Computed values

We ran r2SCAN+rVV10 on the ligand transfer F* + SiH4 → H* + SiH3F, which hands H to a top Ga atom (originally bonded to 3 F and 2 O) on fluorinated (010)-oriented beta-phase Ga2O3, fluorine areal density 11.6×10¹⁴ cm⁻² (cell area 1.37 nm²) (remark: the surface is metastable, as it has a lower form) and found that its r(H-Ga) at the TS, bond formed is 1.61 Å, its r(Si-F) at the TS, bond formed is 1.92 Å, its Si-H separation at the saddle point (bond broken in the reaction) is 1.72 Å, its F-Ga separation at the saddle point (bond broken in the reaction) is 2.89 Å and its lower bound on the magnitude of the transition-state imaginary frequency is 213 cm⁻¹.